Calculations on Fe9Sn (space group P-1) (compare: elements) with BEEF-vdW yield a BEEF-vdW formation energy of 0.016 eV/atom and a BEEF-vdW ensemble standard deviation of the formation energy of 0.050 eV/atom.
Calculations on WRuIr2Pt (space group P21/m) (compare: mixture) with BEEF-vdW yield a BEEF-vdW formation energy of -0.187 eV/atom, a BEEF-vdW ensemble standard deviation of the formation energy of 0.052 eV/atom, an uncertainty in the energy above the competing-phase mixture of 11 meV/atom and a proportion of ensemble members predicting it to be more stable than the competing-phase mixture of 0.00 %.
Calculations on Sr3SnOSe4 (space group Pca21) (compare: mixture) with BEEF-vdW yield a BEEF-vdW formation energy of -1.756 eV/atom, a BEEF-vdW ensemble standard deviation of the formation energy of 0.153 eV/atom, an uncertainty in the energy above the competing-phase mixture of 26 meV/atom and a proportion of ensemble members predicting it to be more stable than the competing-phase mixture of 56 %.
Calculations on TaMo2C2 (space group Cmc21) (compare: mixture) with BEEF-vdW yield a BEEF-vdW formation energy of -0.284 eV/atom, a BEEF-vdW ensemble standard deviation of the formation energy of 0.155 eV/atom, an uncertainty in the energy above the competing-phase mixture of 5 meV/atom and a proportion of ensemble members predicting it to be more stable than the competing-phase mixture of 0.00 %.
With BEEF-vdW, we obtain for VRe (space group Pm-3m) (compare: elements) a BEEF-vdW formation energy of -0.351 eV/atom and a BEEF-vdW ensemble standard deviation of the formation energy of 0.018 eV/atom.
With BEEF-vdW, we obtain for Nb7Ge (space group F4132) (compare: mixture) a BEEF-vdW formation energy of -0.158 eV/atom, a BEEF-vdW ensemble standard deviation of the formation energy of 0.061 eV/atom, an uncertainty in the energy above the competing-phase mixture of 25 meV/atom and a proportion of ensemble members predicting it to be more stable than the competing-phase mixture of 50 %.
With BEEF-vdW, we obtain for Ti4O3N2 (space group Immm) (compare: mixture) a BEEF-vdW formation energy of -2.328 eV/atom, a BEEF-vdW ensemble standard deviation of the formation energy of 0.235 eV/atom, an uncertainty in the energy above the competing-phase mixture of 18 meV/atom and a proportion of ensemble members predicting it to be more stable than the competing-phase mixture of 44 %.
With BEEF-vdW, we obtain for Nb4B (space group Pmmn) (compare: mixture) a BEEF-vdW formation energy of -0.314 eV/atom, a BEEF-vdW ensemble standard deviation of the formation energy of 0.047 eV/atom, an uncertainty in the energy above the competing-phase mixture of 7 meV/atom and a proportion of ensemble members predicting it to be more stable than the competing-phase mixture of 0.00 %.
With BEEF-vdW, we obtain for ScPdB (space group Pmmm) (compare: mixture) a BEEF-vdW formation energy of -0.777 eV/atom, a BEEF-vdW ensemble standard deviation of the formation energy of 0.063 eV/atom, an uncertainty in the energy above the competing-phase mixture of 10 meV/atom and a proportion of ensemble members predicting it to be more stable than the competing-phase mixture of 0.00 %.
With BEEF-vdW, we obtain for YCr (space group Pm-3m) (compare: elements) a BEEF-vdW formation energy of 0.226 eV/atom and a BEEF-vdW ensemble standard deviation of the formation energy of 0.220 eV/atom.
Calculations on BaMgO2 (space group P3121) (compare: mixture) with BEEF-vdW yield a BEEF-vdW formation energy of -2.648 eV/atom, a BEEF-vdW ensemble standard deviation of the formation energy of 0.332 eV/atom, an uncertainty in the energy above the competing-phase mixture of 19 meV/atom and a proportion of ensemble members predicting it to be more stable than the competing-phase mixture of 2 %.
With BEEF-vdW, we obtain for Ta2WC3 (space group P-3m1) (compare: mixture) a BEEF-vdW formation energy of -0.279 eV/atom, a BEEF-vdW ensemble standard deviation of the formation energy of 0.189 eV/atom, an uncertainty in the energy above the competing-phase mixture of 12 meV/atom and a proportion of ensemble members predicting it to be more stable than the competing-phase mixture of 0.00 %.
With BEEF-vdW, we obtain for Ca3Zn2S5 (space group Pnma) (compare: mixture) a BEEF-vdW formation energy of -1.638 eV/atom, a BEEF-vdW ensemble standard deviation of the formation energy of 0.176 eV/atom, an uncertainty in the energy above the competing-phase mixture of 11 meV/atom and a proportion of ensemble members predicting it to be more stable than the competing-phase mixture of 0.00 %.
With BEEF-vdW, we obtain for LaAl3Te6 (space group C2/c) (compare: mixture) a BEEF-vdW formation energy of -0.728 eV/atom, a BEEF-vdW ensemble standard deviation of the formation energy of 0.113 eV/atom, an uncertainty in the energy above the competing-phase mixture of 14 meV/atom and a proportion of ensemble members predicting it to be more stable than the competing-phase mixture of 14 %.
Calculations on Hf3MoAs6 (space group Pmc21) (compare: mixture) with BEEF-vdW yield a BEEF-vdW formation energy of -0.577 eV/atom, a BEEF-vdW ensemble standard deviation of the formation energy of 0.146 eV/atom, an uncertainty in the energy above the competing-phase mixture of 11 meV/atom and a proportion of ensemble members predicting it to be more stable than the competing-phase mixture of 0.00 %.
Calculations on Hf5B2 (space group C2/m) (compare: mixture) with BEEF-vdW yield a BEEF-vdW formation energy of -0.414 eV/atom, a BEEF-vdW ensemble standard deviation of the formation energy of 0.051 eV/atom, an uncertainty in the energy above the competing-phase mixture of 9 meV/atom and a proportion of ensemble members predicting it to be more stable than the competing-phase mixture of 1 %.
Calculations on Li4BaTe3 (space group R-3m) (compare: mixture) with BEEF-vdW yield a BEEF-vdW formation energy of -1.239 eV/atom, a BEEF-vdW ensemble standard deviation of the formation energy of 0.111 eV/atom, an uncertainty in the energy above the competing-phase mixture of 9 meV/atom and a proportion of ensemble members predicting it to be more stable than the competing-phase mixture of 4 %.
With BEEF-vdW, we obtain for SnTaO4 (space group C2/c) (compare: mixture) a BEEF-vdW formation energy of -2.311 eV/atom, a BEEF-vdW ensemble standard deviation of the formation energy of 0.241 eV/atom, an uncertainty in the energy above the competing-phase mixture of 1 meV/atom and a proportion of ensemble members predicting it to be more stable than the competing-phase mixture of 11 %.
With BEEF-vdW, we obtain for SrMnGa2O6 (space group C2/c) (compare: mixture) a BEEF-vdW formation energy of -2.088 eV/atom, a BEEF-vdW ensemble standard deviation of the formation energy of 0.222 eV/atom, an uncertainty in the energy above the competing-phase mixture of 20 meV/atom and a proportion of ensemble members predicting it to be more stable than the competing-phase mixture of 43 %.
With BEEF-vdW, we obtain for Na4CaCd3Zr2O10 (space group P-1) (compare: mixture) a BEEF-vdW formation energy of -2.168 eV/atom, a BEEF-vdW ensemble standard deviation of the formation energy of 0.259 eV/atom, an uncertainty in the energy above the competing-phase mixture of 4 meV/atom and a proportion of ensemble members predicting it to be more stable than the competing-phase mixture of 0.00 %.
With BEEF-vdW, we obtain for W4B (space group Cmcm) (compare: mixture) a BEEF-vdW formation energy of -0.138 eV/atom, a BEEF-vdW ensemble standard deviation of the formation energy of 0.053 eV/atom, an uncertainty in the energy above the competing-phase mixture of 5 meV/atom and a proportion of ensemble members predicting it to be more stable than the competing-phase mixture of 0.00 %.
In the lab, SrO2 (I4/mmm) shows a formation enthalpy of -633.5 kJ/mol (tetragonal, 298 K). Calculations on SrO2 (space group I4/mmm) (compare: structure) with BEEF-vdW yield a BEEF-vdW formation energy of -1.952 eV/atom, a BEEF-vdW ensemble standard deviation of the formation energy of 0.280 eV/atom, an ensemble standard deviation of the energy relative to the lower-energy structure reported in its trial of 8 meV/atom and an ensemble fraction with E < E(lower structure reported in the trial) of 0.00 %.